We ran PBE on the (010) facet of Ba₃Cd₂Sb₄ in C2/m, #12 (t_film = 7.4 Å) and found that its E_surf is 0.52 J m-2. When the (001) surface of WMo2 in Fmmm (20.2 Å film) is calculated with PBE, the E_surf is 2.87 J m-2. When the (110) facet of Ti₂Nb₅ in C2/m, #12 (t_film = 13.5 Å) is calculated with PBE, the E_surf is 2.16 J m-2. We ran PBEsol on the (110) surface of zinc-blende InSb in F-43m (9.2 Å film) and found that its E_surf is 0.44 J m-2. We ran RPBE on the (100) facet of Cd₂SeS in Pmn2₁, #31 (t_film = 8.6 Å) (remark: doubtful: it includes the strain energy of another functional's geometry) and found that its E_surf is 0.20 J m-2. When the (110) facet of rock salt lead(II) selenide (t_film = 4.4 Å) is calculated with PBE, the E_surf is 0.18 J m-2. When the (101̄0) facet of Li₂RhPtGa₄ in R3̄m, #166 (t_film = 6.3 Å) is calculated with PET-MAD-S 1.6 (machine-learned potential), the E_surf is 1.16 J m-2. When the (112̄0) facet of CuPt-ordered InGaSb₂ in R3m, #160 (t_film = 6.7 Å) is calculated with PBE+D4 (remark: doubtful: it includes the strain energy of another functional's geometry), the E_surf is 0.59 J m-2. When the (101̄0) facet of wurtzite aluminium phosphide in P6₃mc, #186 (t_film = 10.0 Å) is calculated with PBEsol, the E_surf is 0.87 J m-2. When the (001) facet of palladium (Pd) in Fm3̄m, #225 (t_film = 21.3 Å) is calculated with WC (remark: doubtful: it includes the strain energy of another functional's geometry), the E_surf is 1.89 J m-2. In the lab, Pd (fcc, Fm-3m) shows a mean surface energy of 2.1 J/m². When the (100) facet of scrutinyite (lead(IV) oxide) (t_film = 7.6 Å) is calculated with PBE (remark: doubtful: it includes the strain energy of another functional's geometry), the E_surf is 1.26 J m-2. We ran PET-OMat-S (machine-learned potential) on the (100) surface of LiGaSSe in Pmn21 (7.8 Å film) and found that its E_surf is 0.22 J m-2. When the (101̄0) facet of Ba₂SrPt₃Sb₃ in R32, #155 (t_film = 9.1 Å) is calculated with PBEsol, the E_surf is 0.76 J m-2. We ran MACE-MPA-0 (machine-learned potential) on the (100) facet of WTiO₄ in I4̄m2, #119 (t_film = 7.9 Å) and found that its E_surf is 0.63 J m-2. When the (100) facet of FeNi₂ in I4/mmm, #139 (t_film = 5.0 Å) is calculated with r2SCAN (remark: doubtful: it includes the strain energy of another functional's geometry), the E_surf is 2.58 J m-2. We ran r2SCAN on the (112̄0) facet of CuPt-type InGaAs₂ (t_film = 8.4 Å) (remark: doubtful: it includes the strain energy of another functional's geometry) and found that its E_surf is 0.57 J m-2. We ran PBE on the (110) facet of GeSiO₄ in C222₁, #20 (t_film = 10.0 Å) (remark: doubtful: it includes the strain energy of another functional's geometry) and found that its E_surf is 1.09 J m-2. We ran SCAN on the (110) surface of fluorite-type SrCl2 in Fm-3m (22.0 Å film) (remark: doubtful: it includes the strain energy of another functional's geometry) and found that its E_surf is 0.34 J m-2. When the (112̄0) facet of wurtzite aluminum nitride in P6₃mc, #186 (t_film = 6.3 Å) is calculated with PBEsol (remark: doubtful: it includes the strain energy of another functional's geometry), the E_surf is 2.35 J m-2. When the (0001) facet of hexagonal close-packed aluminum (t_film = 7.0 Å) is calculated with EAM (force field), the E_surf is 0.84 J m-2. In experiments on Al (Fm-3m), the mean surface energy is 0.98 J/m² (crystal-vapor). We ran PBEsol on the (010) facet of TaVO₅ in P2₁/m, #11 (t_film = 9.3 Å) and found that its E_surf is 0.71 J m-2. We ran r2SCAN+SOC on the (100) surface of LiAuO in I4/mmm (13.8 Å film) (remark: doubtful: it includes the strain energy of another functional's geometry) and found that its E_surf is 1.89 J m-2. When the (100) facet of Lu₂Si₃N₄O₃ in P4̄2₁m, #113 (t_film = 3.8 Å) is calculated with r2SCAN, the E_surf is 1.95 J m-2. When the (001) facet of palladium diselenide (PdSe₂) in Pa3̄, #205 (t_film = 12.5 Å) is calculated with PET-MAD-S 1.6 (machine-learned potential), the E_surf is 0.27 J m-2.